{"formula": "CH2CCH2 adsorbed on Ru(10-11)", "xc": "rev-vdW-DF2", "shortest bond from adsorbate C to surface Ru [Å]": 2.04, "shortest bond from adsorbate H to surface Ru [Å]": 2.00, "longest C-H bond length within the adsorbate [Å]": 1.15, "longest C-C bond length within the adsorbate [Å]": 1.46}